ferroelectric orthorhombic HfO₂, C incorporated on the O sublattice, on the O site with 4 Hf neighbours at a mean 2.18 Å, net spin 0 μB at charge +6 and 1 μB at charge +5, in a metastable form at charge +5 by HISS (remark: it has rearranged away from the named sites; one charge is never the lowest (negative U); an unsure charge correction; a lower structure may be missing) => mass-weighted displacement ΔQ between charge states +6 and +5 3.04 amu^½ Å, largest shift in atomic position between the relaxed +6 and +5 charge states 0.28 Å